amorphous indium gallium zinc oxide (In:Ga:Zn = 1:4:1 in atomic ratio) with interstitial hydrogen, E$_F$ at CBM, ½H$_2$ as reference state, 174-atom structure no. 8 by HISS (remark: a learned potential made the glass; not checked against measurements) → formation energy at the energetically preferred site for net charge -1, taking only the hydride form for the -1 state -0.12 eV
decomposition of surface-bound HCHO to surface-bound HCO and hydrogen adatom on Ir(100) by harmonic transition-state theory on rev-vdW-DF2 (remark: this method missed its lab check on barriers) → base-10 logarithm of the forward reaction rate constant in s⁻¹ at 200 °C 13.0, base-10 logarithm of the forward reaction rate constant in s⁻¹ at 300 °C 13.1, base-10 logarithm of the forward reaction rate constant in s⁻¹ at 400 °C 13.1, log10(k$_{rev}$/s⁻¹) at 300 °C, per site at unit coverages 5.9, log10 of the reactive uptake coefficient per gas-surface collision at T = 300 °C 0.0
amorphous InZnO_x (In/Zn = 1/1), Zn atom (bonded to 4 O; 2.89 Å from the defect) at interstitial H (charge -1; as H on metal; nearest metals In at 1.8 Å, In at 1.9 Å, Zn at 2.9 Å, Zn at 3.0 Å and Zn at 3.2 Å) by LAK on r²SCAN geometries (remark: such values missed their lab check; a learned potential made the glass; usually not the lowest form at this charge) → ⁶⁷Zn C_Q 25.2 MHz
a single Zn adatom at an A step (with a square microfacet) of Rh(111) by RPBE (remark: the same calculation in r2SCAN+rVV10 missed its lab check on metal adatoms) → adatom binding energy at the foot of the step, relative to the free atom (negative if bound) -1.962 eV
gaseous NbCl5(thf), name: pentachloro(tetrahydrofuran)niobium by binary-encounter-Bethe (BEB) theory on G0W0 levels//ωB97X-D3(BJ) (remark: not checked against measurements) → total electron impact ionisation cross-section at 100 eV 33.3 Å², total electron impact ionisation cross-section at 200 eV 26.1 Å², total electron impact ionisation cross-section at 500 eV 15.1 Å², total electron impact ionisation cross-section at 1000 eV 9.11 Å²
alpha-Al2O3 (space group R-3c), N on O's site, net spin 1 μB at charge +2 and 0 μB at charge +1 by HISS (remark: the spin is unsure; such barriers missed their lab check, and real ones can be far lower) → ΔE$_b$ for hole capture, q = +1 (classical, from potential energy curves along the configuration coordinate) 0.00 eV, Marcus barrier for hole capture in charge state +1 0.00 eV
amorphous In-Ga-Zn oxide (In:Ga:Zn = 2:1:2), O atom (neighbours In at 2.02 Å (which has 5 O), In at 2.16 Å (5 O), In at 2.24 Å (4 O); 3.88 Å from the defect) at an O vacancy holding one H (charge -1; as H on metal; the missing O was bonded to 3 In and 1 Ga; nearest metals Ga at 1.8 Å, In at 2.2 Å, In at 2.4 Å, In at 2.5 Å and Ga at 3.4 Å) by r²SCAN ΔSCF (remark: not checked against measurements; a learned potential made the glass; it may ionize in a larger cell; metals trap two of the electrons, and in HSE06 such forms are almost never as stable as charge +1; without the cell's charged background, about 0.2 eV higher per unit of positive charge) → oxygen 1s core-level binding energy minus its mean value in the film without defects -0.84 eV
SiGe (space group F-43m) doped with 3.7×10²⁰ cm⁻³ Pb occupying 1.56% of the Ge sublattice, ordered alloy, periodically repeated neutral dopants, lattice constants fixed at the undoped r2SCAN values, no SOC by r2SCAN (remark: not checked against measurements) → shift of the valence band maximum on doping, referenced to the host atomic cores 0.028 eV, Bloch spectral weight of the VB edge 98 %, Pb character at the top of the valence band 2.1 %, CBM shift upon doping, with host-core alignment 0.000 eV, conduction-band-edge spectral weight after doping 99 %, Pb contribution to the conduction band minimum 1.0 %